Computed values

compound & symmetry & case & functional & remark & result \\
\hline
In3PAs2 & I-4m2 & neutral As vacancy, under -1.5% of biaxial strain in the (001) plane, 30-atom cell, from the pure elements & revPBE & doubtful: it includes the strain energy of another functional's geometry & E_f 1.38 eV \\
Th2SbO2I & #99 & tellurium at the iodine position (Te_I), sublattice concentration 1/4 & AM05 & doubtful: it includes the strain energy of another functional's geometry & energy of substitution -0.06 eV \\
HfTaC2 & R-3m & neutral C vacancy (next to 6 Hf), 32-atom cell, from the pure elements & SCAN & doubtful: it includes the strain energy of another functional's geometry & E_f 1.87 eV \\
InGaS2 & R3m & sheet, 1 layer & HSE06@PBE & - & calculated bandgap 2.75 eV \\
hexagonal PtSn & - & nickel at the platinum position (Ni_Pt), sublattice concentration 1/16 & DFT (PBE) & - & energy of substitution 0.65 eV \\
SiO2 & - & (110) film, about 9 Å thick, with S for the outermost O & RPBE & - & calculated bandgap 0.00 eV \\
WVS2Se2 & #156 & - & PBE+D3(BJ) & - & electronic DOS in a window of about ±0.4 eV centered on the Fermi energy 0.300 states/eV per atom; spin polarization near the Fermi level -19.83 %; largest single-site spin moment (m_max) 0.652 μB \\
C & Fd-3m & (111) surface, 10.3 Å film, hydrogen-capped & DFT (PBE) & - & film thickness t between the outermost non-hydrogen atom centers 8.726 Å; d_min (non-H atoms only) 1.538 Å \\
SnGeO4 & #113 & (001) slab, 12.2-Å-thick slab & DFT (PBE) & - & electron affinity χ 5.73 eV \\
zirconium titanium vanadium nitride ZrTiVN3 & #156 & (11-20) slab, 4.6-Å-thick slab & MACE-MPA-0 (machine-learned potential) & - & surface energy per unit area 2.21 J/m^2 \\
Ge2Si3O10 & #5 & neutral silicon monovacancy (V_Si) (site 1 of 2), 30-atom simulation cell & PBE0@PBE & - & calculated largest eigenvalue gap in the neighborhood of the Fermi level 5.865 eV; calculated E_LUMO − E_HOMO 5.865 eV \\
wurtzite GaSb & - & - & DFT (PBEsol) & - & average volume per atom 28.5 A^3/atom \\
Nb2S5 & Pmmn & (010) surface, 22.6 Å film & DFT-LDA & - & work function 5.63 eV \\
tantalum silicide Ta2Si & #225 & - & DFT (PBE) & - & lattice parameter a 6.047 Å \\
intermetallic TaNb & #221 & - & DFT (PBE) & - & average volume per atom 18.2 A^3/atom \\
Cd2SSe & #115 & arsenic at the sulfur position (As_S), sublattice concentration 1/8 & DFT (PBEsol) & - & calculated largest eigenvalue gap in the neighborhood of the Fermi level 0.422 eV; calculated E_LUMO − E_HOMO 0.000 eV \\